Compound & Space group & System & expt. & Functional & Remark & Result \\
\hline
GaBiAg2S4 & I-4, no. 82 & using the Ag2BiGaSe4 cell parameters & - & hybrid DFT (HSE06) & - & lowest zone-center optical phonon frequency (negative if imaginary) 29.78 1/cm \\
VCdAg2Te4 & I-42m, no. 121 & - & - & DFT-PBEsol & - & average volume per atom 30.5 Å³/atom \\
aluminium nitride & Fm-3m, no. 225 & applied [110]–[001] shear of +1.2% & unstrained AlN (adamantine, P63mc): band gap = 6.2 eV (300 K) & TPSSh & - & calculated band-gap energy 5.65 eV \\
zinc-blende BeS & F-43m & +2% biaxial strain in the (110) plane, other dimensions held & - & sX-LDA & - & calculated direct gap E_g,dir 6.211 eV; ΔE vs. the undeformed cell 8.497 meV per atom; direction-averaged in-plane stress σ_ip (positive for tension) 4.892 GPa \\
Zn2Rh3Mo & P4/mmm, no. 123 & - & - & DFT (r2SCAN) & - & lattice parameter along the a axis 2.846 angstrom; lattice parameter c 10.15 angstrom; ρ 10.81 g/cm³; mean distance to the closest neighbouring atom 2.610 angstrom \\
InPdPt & C2/m, no. 12 & - & - & DFT (r2SCAN) & - & density of states within about 0.2 eV of the Fermi energy 0.304 states/eV per atom; free-carrier plasma energy averaged over all directions 5.500 eV; direction-averaged ρλ 13.61 10⁻¹⁶ Ω m² \\
InGaO3 & Pcca & - & - & DFT (r2SCAN) & without LO-TO splitting & ω_max(Γ) 822 1/cm \\
Ba2RhTaO6 & Fm-3m & - & - & DFT (r2SCAN) & doubtful & effective mass of electrons 0.44 m₀ \\
tetragonal SiS2 & I-42d & +1.6% biaxial strain in the (001) plane & - & DFT (r2SCAN) & - & lowest zone-center optical phonon frequency (negative if imaginary) 122.5 1/cm; κ_l,avg (300 K) 15.03 W m⁻¹ K⁻¹; κ_L perpendicular to c at 300 K 13.97 W m⁻¹ K⁻¹; c-axis lattice thermal conductivity at 300 K 17.15 W m⁻¹ K⁻¹; isotropic average of the lattice thermal conductivity tensor at 300 K in the absence of isotopic disorder 15.30 W m⁻¹ K⁻¹ \\
Zn3Sc & P63/mmc, no. 194 & using the TiZn3 cell parameters & - & SCAN+rVV10 & - & calculated band-gap energy 0.00 eV \\
Mo2V3TiC3 & P3m1, no. 156 & - & - & DFT (r2SCAN) & - & ρ 6.783 g/cm³; mean distance to the closest neighbouring atom 2.062 angstrom; lattice parameter along the a axis 2.959 angstrom; lattice parameter c 13.84 angstrom; ⟨d_NN⟩ (V site, 3-fold coordination) 2.032 angstrom \\
scheelite strontium tungsten oxide & - & +1.5% uniaxial strain parallel to [110] & - & DFT-PBEsol & - & ΔE vs. the undeformed cell 0.920 meV per atom; uniaxial stress (+ tensile, − compressive) 1.348 GPa \\
AuCuCs2Br6 & I4/mmm, no. 139 & using the Cs2CuAuI6 cell parameters & - & hybrid DFT (HSE06) & - & calculated band-gap energy 1.84 eV \\
ordered Cd0.4Zn0.6S0.2Se0.8 & R3m, no. 160 & (11-20)-plane biaxial strain: -4.5% & - & DFT (r2SCAN) & - & average volume per atom 23.3 Å³/atom \\
Au2BaSiTe3Se & P1, no. 1 & +1.6% uniaxial strain parallel to [100] & - & DFT (r2SCAN) & - & lowest zone-center optical phonon frequency (negative if imaginary) 17.99 1/cm \\
Zr2Hf4Mg3N3 & P-1, no. 2 & - & - & DFT-PBEsol & - & average volume per atom 17.1 Å³/atom \\